- FeAsO4 in P3121, element: Li: r2SCAN+U theoretical bandgap of the Li-filled structure 2.36 eV